Computed values

[PBEsol] Be2MgTe3 (Cc), gold replacing beryllium (site 1 of 2), 1 in 12: substitution energy = 1.38 eV
[PBEsol] Ni2PtFe(100) surface (I4/mmm), 7.3 Å film: electronic DOS in a window of about ±0.2 eV centered on the Fermi energy = 1.076 states/eV per atom, electron spin polarization in an energy window around EF = -62.09 %, highest spin magnetic moment among all atomic sites = 3.127 μ_B
[HSEsol] Ni5CoS8 (I-4m2), neutral native sulfur interstitial, 28-atom cell: electronic DOS in a window of about ±0.4 eV centered on the Fermi energy = 0.358 states/eV per atom
[HSE06] Ti2TaIr (P4/mmm), (110) surface, 4.4 Å film: E_vac − EF = 4.42 eV